Simulation summary

- bare α-Al2O3(0001), surface Al atom (bonded to 3 O, and to S of the adsorbate; 0.3 Å above the adsorbate-free surface's top heavy atom) beside intact adsorbed EtSH, coverage 0.73 per nm²: r²SCAN ΔSCF on r²SCAN+rVV10 geometries (remark: its lab check passed, but had no case like this; its calibration, in a metal, may not carry over) Al 2p3/2 BE (vs. E_vac of the adsorbate-free surface, one-point calibration to experiment) 78.41 eV